{"compound": "orthorhombic NiIr2", "space_group": "Immm", "method": "PBEsol + SOC", "phonon-limited resistivity at 300 K [μΩ cm]": 12}
{"compound": "tetragonal ScMnPt6", "space_group": "P4/mmm", "method": "PBEsol", "phonon-limited resistivity at 300 K [μΩ cm]": 15}